Calculated properties

According to r2SCAN+rVV10, NbCO4 in R-3 has an E_form of -2.17 eV/atom.
According to r2SCAN+U, monoclinic cobalt gallium oxide (CoGaO3) in C2/m (spin polarization neglected) has a V/N of 9.8 Å³ per atom.
According to PBEsol+DMFT at 600 K with a fixed double counting, monoclinic KNa2Sc2TiSe6 in C2/m has a magnetic-ion character at the poorer band edge in DMFT, set to 0 if gapless or if a wide band determines the gap of 0.00 %.
At the r2SCAN+rVV10 level, monoclinic Zn4PF5 in P2 shows an E_form of -1.99 eV/atom.